Simulation summary

We ran r2SCAN on PdSrF4 [#140] (at T = 600 K) and found that its lattice thermal conductivity (κ_l) along [100] is 2.4 W m⁻¹ K⁻¹, its LTC along the b-axis is 2.4 W m⁻¹ K⁻¹ and its LTC along the c-axis is 3.1 W m⁻¹ K⁻¹.